BN (Fmm2), sheet, 4 layers by hybrid DFT (HSE06) → calculated E_gap 5.00 eV [experiment: BN (hexagonal, P63/mmc): band gap 5.9 eV (monolayer, 298 K, approximate value)]
HfZrO4 (Cmmm), point defect V_{Zr}⁰, periodic cell with 24 atoms by DFT (PBE) → average outward displacement of the defect's nearest neighbors 0.220 Å, displacement d_max of the most displaced host atom 0.521 Å
Cd4SSeTe2 (R3m) by DFT (PBEsol) → stiffness matrix element C44 12.55 GPa, polycrystalline Poisson's ratio ν (Hill average) 0.361, longitudinal acoustic velocity (polycrystalline average) 3.446 km s⁻¹, aggregate shear-wave velocity V_S 1.609 km s⁻¹, elastic Debye temperature θ_D 173.1 K
HfSnO4 (C2/m) by DFT (r2SCAN) → atomic volume 13.9 Å³/atom
B1 NaF by DFT (PBE) → lattice parameter a 4.694 Å [experiment: a = 4.62 Å (cubic)]
Fe2CoPt (Immm), (010) surface, 8.5 Å film by DFT (r2SCAN) → density of states N(E) averaged over approximately E_F ± 0.2 eV 0.699 states/eV per atom, electron spin polarization in an energy window around E_F -63.52 %, largest on-site spin moment 3.195 μB
LiOH (P4/nmm), 2D sheet, 3 ML by HSE06@PBE → calculated E_gap 5.53 eV
ZrGa2-type TiAl2, (010) face, 6.0-Å-thick slab by DFT (PBEsol) → specific surface energy 1.75 J/m²
Sn2GeSi (R3m) by PBE+D3 → bulk modulus 49 GPa
Ni3In2Bi2 (C2/m), (001) surface, 10.5 Å film by MACE-MPA-0 (machine-learned potential) → specific surface energy 0.55 J/m²
Au2PbP2 (Cmcm) by DFT (PBE) → density of states N(E) averaged over approximately E_F ± 0.4 eV 0.325 states/eV per atom
Li2RhGa (F-43m) by DFT (r2SCAN) → density of states N(E) averaged over approximately E_F ± 0.2 eV 0.310 states/eV per atom, average Fermi velocity 8.246 10⁵ m/s